Simulation summary

Crystal; System; Method; Remark; net GPC (Ru, 100 °C) [atoms/nm²]; net GPC (Ru, 200 °C) [atoms/nm²]; net GPC (Ru, 300 °C) [atoms/nm²]; net GPC (Ru, 400 °C) [atoms/nm²]
thermal Ru ALD on Ru(0001) using Ru(C₆H₆)(TMM) followed by HCOOH; doses: 10 Pa for 2 s then 100 Pa for 10 s, with 5 s purges, tmm: trimethylenemethane; a mean-field microkinetic model on RPBE//rev-vdW-DF2 (worse than guessing on published processes); "this model missed its lab check; the model has no sink for the precursor's carbon, so any that stays limits growth; no growth of Ru; that may be false, as this functional puts deposition too far uphill"; 0.00; 0.00; 0.00; 0.00